Compound	Space group	System	Functional	Remark	Result
cubic carbon (C)	Fd-3m, no. 227	Al on a lattice site complexed with O on a lattice site (Al_{C}–O_{C}), charge 0, spin 1/2, about Cs symmetry, nucleus: C with 4 C at 1.53 to 1.55 Å, 2.34 Å from the atom with the most spin	r2SCAN on HSE06 geometries	-	spin density integrated over the atom's Voronoi cell 0.029 electrons
4H-SiC	P63mc	F on C's site next to Ga on Si's site, 4H polytype, charge +1, spin 1/2, on the hexagonal site of Si and the quasi-cubic site of C, about C1 symmetry, nucleus: Si with 4 C at 1.84 to 1.90 Å, 3.14 Å from the atom with the most spin	PBEsol on HSE06 geometries	this charge is never the stable one	spin density integrated over the atom's Voronoi cell 0.016 electrons
zinc-blende GaP	F-43m	Os on Ga's site, charge 0, spin 1/2, about C3v symmetry, nucleus: P with 1 Os at 2.30 Å and 3 Ga at 2.37 Å, 2.3 Å from the atom with the most spin	hybrid DFT (HSE06)	-	spin density integrated over the atom's Voronoi cell 0.111 electrons; atomic s spin population ρ_s (PAW sphere) 0.005 electrons; p-projected spin magnetization within the atom's PAW sphere 0.042 electrons; d-orbital spin population in the atom's PAW sphere 0.002 electrons
monoclinic hafnium dioxide	-	S atom occupying an O lattice site complexed with a Sn atom occupying a Hf lattice site (S_{O}–Sn_{Hf}), charge +1, spin 1/2, on the O site with 3 Hf at a mean 2.08 Å, about C1 symmetry, nucleus: Hf with 6 O at 2.03 to 2.23 Å and 1 S at 2.82 Å, 2.82 Å from the atom with the most spin	DD-PBE0 on HSE06 geometries	this charge is never the stable one	spin density integrated over the atom's Voronoi cell 0.033 electrons
wurtzite aluminum nitride	-	Ca atom occupying an Al lattice site complexed with a N-site vacancy (Ca_{Al}–V_{N}), charge +1, spin 1/2, about Cs symmetry, nucleus: Al with 4 N at 1.87 to 1.93 Å, 2.97 Å from the atom with the most spin, mean of 2 alike	PBEsol on HSE06 geometries	-	spin density integrated over the atom's Voronoi cell 0.003 electrons
monoclinic zirconium oxide	P21/c, no. 14	La atom occupying a Zr lattice site complexed with a Si atom occupying a Zr lattice site (La_{Zr}–Si_{Zr}), charge 0, spin 1/2, about C1 symmetry, nucleus: La with 8 O at 2.22 to 2.94 Å, part of the defect, 4.59 Å from the atom with the most spin	PBEsol on HSE06 geometries	a lower, rearranged state exists	spin density integrated over the atom's Voronoi cell 0.012 electrons
HZO (HfZrO4)	Pc, no. 7	La atom occupying a Hf lattice site complexed with a Si atom occupying a Hf lattice site (La_{Hf}–Si_{Hf}), polar orthorhombic phase, Hf and Zr in alternate (001) planes, charge 0, spin 1/2, about C1 symmetry, nucleus: Hf with 7 O at 2.07 to 2.20 Å, 2.14 Å from the atom with the most spin	hybrid DFT (HSE06)	a lower, rearranged state exists	spin density integrated over the atom's Voronoi cell -0.009 electrons; p-projected spin magnetization within the atom's PAW sphere -0.001 electrons; d-orbital spin population in the atom's PAW sphere -0.008 electrons
diamond cubic silicon	-	Se on a lattice site complexed with Ni in an interstitial position (Se_{Si}–Ni_{i}), charge +1, spin 1/2, about Cs symmetry, nucleus: Si with 4 Si at 2.35 to 2.36 Å, 7.89 Å from the atom with the most spin, mean of 2 alike	r2SCAN on HSE06 geometries	probably depends on the cell's size	spin density integrated over the atom's Voronoi cell 0.011 electrons